NbS (I4₁md) by r²SCAN -> G 103 GPa, Young's modulus of elasticity 261 GPa, Poisson ratio (ν) 0.27, theoretical density 6.64 g/cc, hydrostatic bulk modulus 188 GPa, universal anisotropy factor A_U 0.08
Ni₆CuAl (P4/mmm) by r²SCAN -> absorption cross section per particle volume (C_abs/V) for a small sphere immersed in water, 400 to 700 nm 17 μm²/μm³, absorption cross section per particle volume (C_abs/V) for a small sphere immersed in water, 700 to 1350 nm 3.7 μm²/μm³
AgBSe2 (C2/m) by r2SCAN+rVV10 -> pressure derivative of the band gap -301 meV/GPa, calculated ∂E_g/∂(ln V) 4.82 eV, calculated derivative of the smallest direct gap with respect to ln V 4.13 eV, hydrostatic bulk modulus 16.0 GPa
ZrNi6Al (P4/mmm) by r²SCAN -> (ρλ)_max (worst transport axis) 22.9 ×10⁻¹⁶ Ω m², spin polarization P of the electric current 5 %
Rb₂Ga₂P₂S₉ (Pmn2₁) by r2SCAN+rVV10 -> mean Bader basin volume V_Bader of Rb 28.8 Å³, mean Bader basin volume V_Bader of Ga 12.4 Å³, mean Bader basin volume V_Bader of P 10.2 Å³, mean Bader basin volume V_Bader of S 32.0 Å³
Fe₂Co (Cmcm) by r²SCAN -> absorption cross section per particle volume (C_abs/V) for a small sphere immersed in water, 400 to 700 nm 14 μm²/μm³, absorption cross section per particle volume (C_abs/V) for a small sphere immersed in water, 700 to 1350 nm 5.9 μm²/μm³
Ca₅LaZn₆ (Cmmm) by r²SCAN -> absorption cross section per particle volume (C_abs/V) for a small sphere immersed in water, 400 to 700 nm 31 μm²/μm³, absorption cross section per particle volume (C_abs/V) for a small sphere immersed in water, 700 to 1350 nm 7.0 μm²/μm³
Cs₂PdH₆ (Fm3̄m) by r2SCAN with spin–orbit coupling -> valence-band spin splitting 0.00 meV, k-linear spin-splitting coefficient of the valence band 0.00 eV Å, spin-splitting energy ΔE (CB) 0.00 meV, conduction band spin splitting parameter α_c 0.00 eV Å
Sc₆BiAs₂Te₃ (C2/m) by r²SCAN -> N(E_F) 0.39 per eV per atom
La₃Pd₂Ag₃ (Cmcm) by r²SCAN -> real part ε_1 of the complex permittivity for 633 nm light -1.9, absorptive part ε_2 of the complex permittivity for 633 nm light 14
La5PtGa2 (Pbam) by r²SCAN -> mean Bader basin volume V_Bader of La 26.8 Å³, mean Bader basin volume V_Bader of Pt 35.8 Å³, mean Bader basin volume V_Bader of Ga 35.5 Å³
Fr₂PuI₆ (Fm3̄m) by r2SCAN+rVV10 -> Pu-site μ_spin magnitude (incl. SOC) 4.10 μB
Rb2WF7 (C2/c) by r2SCAN+U -> electric field gradient V_zz at Rb -4.79 ×10²¹ V/m², rubidium electric field gradient (EFG) asymmetry parameter 0.99, Rb quadrupolar coupling constant C_Q (absolute value) 15.5 MHz, highest nuclear quadrupole resonance frequency of rubidium 8.90 MHz, electric field gradient V_zz at W 22.9 ×10²¹ V/m², tungsten electric field gradient (EFG) asymmetry parameter 0.49
BaInSn (P6̄m2) by r²SCAN -> mean atomic volume 35.5 Å3/atom
Ce3Th2O9 (Cm) by HSE -> largest sphere-integrated Ce moment magnitude 0.81 μB
MgPdPt14 (P4/mmm) by r²SCAN -> real part ε_1 of the complex permittivity for 633 nm light -24, absorptive part ε_2 of the complex permittivity for 633 nm light 21
ScPt₆Sb (P4/mmm) by r²SCAN -> heat of formation -0.66 eV/atom
ScZrGa₃ (Cmcm) by r²SCAN -> PDOS(E_F) of scandium 3d orbitals per eV per atom of Sc 0.70, PDOS(E_F) of zirconium 4d orbitals per eV per atom of Zr 0.87, PDOS(E_F) of gallium 4s orbitals per eV per atom of Ga 0.015, PDOS(E_F) of gallium 4p orbitals per eV per atom of Ga 0.18
La₂Ir₃ZnAs₄ (P4̄m2) by r²SCAN -> L* 70, a* 3, b* coordinate in CIELAB colour space 1, colour coordinate C* (CIELAB) 3
C₁₀H₁₁ClN₃O₄P (P1̄) by r2SCAN+rVV10 -> valence-band separation E_v1 − E_v2 0.06 eV
C₂₀H₁₆MnN₆O₁₀ (P1̄) by r2SCAN+rVV10 -> magnetic moment per atom 0.09 μB per atom
Sc3TiSb4 (Cmmm) by r²SCAN -> magnetic moment per atom 0.00 μB per atom
Li3Y2PaS6 (C2/m) by r²SCAN -> heat of formation -1.95 eV/atom
Sr₂Rh₉B₆ (P6/mmm) by r²SCAN -> optical reflectivity R at 450 nm 40 %, optical reflectivity R at 550 nm 49 %, optical reflectivity R at 633 nm 53 %, optical reflectivity R at 650 nm 54 %
NaCaFeH₆ (F4̄3m) by r²SCAN -> formation energy relative to the convex hull 45 meV/atom, cohesive energy (E_coh) 2.77 eV/atom, theoretical density 2.39 g/cc
Ca₂Fe₂N₃ (C2/m) by r²SCAN -> E(VB) − E(VB−1) in the spin channel of the valence-band maximum 0.56 eV
Y6GeTe2S3 (C2/m) by r²SCAN -> N(E_F) 0.36 per eV per atom
ScFe4B2 (Cmmm) by r2SCAN with spin–orbit coupling -> spin part of the magnetisation 1.32 T
C₉H₇IN₂O (P1̄) by r2SCAN+rVV10 -> heat of formation -0.06 eV/atom
Sb2O2(SO4) (P21212) by HSE -> calculated bandgap 5.22 eV
RhPdZnGa (F4̄3m) by r²SCAN -> electron occupation of the 4s subshell per gallium atom 1.2, barycentre of the filled part of the Ga 4s band referenced to the Fermi energy -7.81 eV, electron occupation of the 4p subshell per gallium atom 2.4, barycentre of the filled part of the Ga 4p band referenced to the Fermi energy -4.42 eV
ZrCuZn11 (C2/m) by r²SCAN -> plasma energy 4.91 eV, root mean square (RMS) electron velocity on the Fermi surface 8.52 ×10⁵ m/s, ρ_0 × λ 18.6 ×10⁻¹⁶ Ω m², lowest free-carrier plasma energy 4.07 eV, plasma frequency along the direction where it is highest 6.22 eV, ρ_0λ along the best axis 11.5 ×10⁻¹⁶ Ω m²